Within B2GP-PLYP-D3(BJ)//ωB97X-D3(BJ), the gas-phase dissociative ionization e⁻ + Co(CO)2(NO)(NMe3) → Co(CO)2(NMe3) + NO⁺ + 2 e⁻ (remark: not checked against measurements; spin-contaminated) is found to have a reaction threshold energy from thermochemistry at 0 K of 11.54 eV.

Pd on Al's site in wurtzite AlN (P63mc) (net spin 3 μB at charge 0 and 2 μB at charge -1) was studied in DD-r²SCAN, where its acceptor level (0/1-) above Ev equals 2.96 eV and its acceptor level (0/1-) below Ec equals 3.69 eV.

Within r²SCAN-D4/SMD//B3LYP-D4, the attack of HF2⁻ in water that breaks the Si-Si bond (SiH2-SiH2) of cyclic SiH2(SiH2)5 (an a-Si cluster model) (extra explicit waters: 3, etchant: 1 M, mechanism: associative) (remark: this method missed its lab check) is found to have a ΔG(separated reactants → reactant complex) at 25 °C of 27.7 kJ/mol, a first transition-state Gibbs energy referenced to infinitely separated reactants (silicon–fluorine bond formation and 2 hydrogen transfers, 25 °C) of 65.0 kJ/mol, a free energy of intermediate 1 (adduct) at 25 °C with respect to the separated reactants of 55.5 kJ/mol, a relative free energy of the bond-cleaved second intermediate bearing a new group on its center (25 °C, sum of isolated reactants set to zero) of 90.5 kJ/mol, a TS3 Gibbs energy vs. free reactants (2 H transfers, 25 °C) of 95.1 kJ/mol and a relative Gibbs energy of the post-reaction complex (25 °C, separated reactants as zero) of -42.6 kJ/mol.

The band of the N-C stretch of CH3 bonded to N (mixed with the N-C stretch of CH2 bonded to C and N; C-C stretch of CH3 bonded to C; the higher in wavenumber of 2 such; one mode per cell) at the reacting site after the step O-H* + Hf(NEtMe)4 → O-Hf(NEtMe)3* + HNEtMe on (2×1)-reconstructed Si(100) surface with each dimer capped by one OH and one H and all OH on the same side of the row (1.2 nm² supercell) was studied in rev-vdW-DF2 (remark: the product may have lower forms), where its harmonic vibrational wavenumber ν̃ equals 1115 cm-1.